Nb4N3 in I4/mmm, interstitial O, O takes a site of N and pushes that atom out, under 1 bar each of H2O and H2, if no compound forms | PBEsol on rescaled r2SCAN geometries (remark: not checked against measurements; the lowest interstitial has a host atom off its site, which may take a high barrier to reach; in the undisturbed crystal it would dissolve less, bind to vacancies more strongly and perhaps move faster; beyond the dilute limit, so only a formal value) | log10 of the solubility in O atoms per host atom (100 °C): 1.1 | log10 of the solubility in O atoms per host atom (400 °C): -0.2 | log10 of the solubility in O atoms per host atom (800 °C): -0.6
tantalum nitride (Ta5N6) in #193, oxygen interstitial defect (O_i), under 1 bar each of H2O and H2, if no compound forms | r2SCAN (remark: not checked against measurements; the real crystal is probably full of vacancies, unlike this ideal one) | log10 of the solubility in O atoms per host atom (100 °C): -43.1 | log10 of the solubility in O atoms per host atom (400 °C): -25.0 | log10 of the solubility in O atoms per host atom (800 °C): -16.5
tantalum diboride in #191, oxygen interstitial defect (O_i), under 1 bar each of H2O and H2, if no compound forms | PBEsol on rescaled r2SCAN geometries (remark: not checked against measurements; the real crystal is probably full of vacancies, unlike this ideal one) | log10 of the solubility in O atoms per host atom (100 °C): -58.4 | log10 of the solubility in O atoms per host atom (400 °C): -33.4 | log10 of the solubility in O atoms per host atom (800 °C): -21.6
vanadium monocarbide in #225, oxygen interstitial defect (O_i), O takes a site of C and pushes that atom out, under 1 bar each of H2O and H2, if no compound forms | r2SCAN+rVV10 on rescaled r2SCAN geometries (remark: not checked against measurements; run without spin, though r2SCAN would give the crystal moments) | log10 of the solubility in O atoms per host atom (100 °C): -34.7 | log10 of the solubility in O atoms per host atom (400 °C): -19.8 | log10 of the solubility in O atoms per host atom (800 °C): -12.7